First-principles data

Ba2Pt4ZnAs3 (space group P-4m2) / r²SCAN / interband part of Im ε(ω) at a photon energy of 3 eV: 11 / interband part of Im ε(ω) at a photon energy of 5 eV: 6.2
Sr2RhIrGa4 (space group Amm2) / r²SCAN / interband part of Im ε(ω) at a photon energy of 0.5 eV: 48 / interband part of Im ε(ω) at a photon energy of 0.75 eV: 34 / interband part of Im ε(ω) at a photon energy of 1 eV: 29 / interband part of Im ε(ω) at a photon energy of 1.25 eV: 25 / interband part of Im ε(ω) at a photon energy of 1.5 eV: 20 / interband part of Im ε(ω) at a photon energy of 2 eV: 10
Zr6IrSn (space group Pm-3) / r²SCAN / interband part of Im ε(ω) at a photon energy of 0.5 eV: 71 / interband part of Im ε(ω) at a photon energy of 0.75 eV: 55 / interband part of Im ε(ω) at a photon energy of 1 eV: 42 / interband part of Im ε(ω) at a photon energy of 1.25 eV: 39 / interband part of Im ε(ω) at a photon energy of 1.5 eV: 47 / interband part of Im ε(ω) at a photon energy of 2 eV: 27
YMgPdIn (space group F-43m) / r²SCAN / interband part of Im ε(ω) at a photon energy of 0.5 eV: 36 / interband part of Im ε(ω) at a photon energy of 0.75 eV: 43 / interband part of Im ε(ω) at a photon energy of 1 eV: 29 / interband part of Im ε(ω) at a photon energy of 1.25 eV: 21 / interband part of Im ε(ω) at a photon energy of 1.5 eV: 12 / interband part of Im ε(ω) at a photon energy of 2 eV: 5.7
MgPdP (space group P21/m) / r²SCAN / interband part of Im ε(ω) at a photon energy of 3 eV: 11 / interband part of Im ε(ω) at a photon energy of 5 eV: 8.4
Y2Rh5SnSi2 (space group P4/mbm) / r²SCAN / interband part of Im ε(ω) at a photon energy of 0.5 eV: 48 / interband part of Im ε(ω) at a photon energy of 0.75 eV: 26 / interband part of Im ε(ω) at a photon energy of 1 eV: 23 / interband part of Im ε(ω) at a photon energy of 1.25 eV: 19 / interband part of Im ε(ω) at a photon energy of 1.5 eV: 18 / interband part of Im ε(ω) at a photon energy of 2 eV: 15
La6IrGa2 (space group Amm2) / r²SCAN / interband part of Im ε(ω) at a photon energy of 0.5 eV: 91 / interband part of Im ε(ω) at a photon energy of 0.75 eV: 63 / interband part of Im ε(ω) at a photon energy of 1 eV: 46 / interband part of Im ε(ω) at a photon energy of 1.25 eV: 38 / interband part of Im ε(ω) at a photon energy of 1.5 eV: 28 / interband part of Im ε(ω) at a photon energy of 2 eV: 21
Ag7Au3Zn (space group P3m1) / r²SCAN / interband part of Im ε(ω) at a photon energy of 3 eV: 3.1 / interband part of Im ε(ω) at a photon energy of 5 eV: 4.1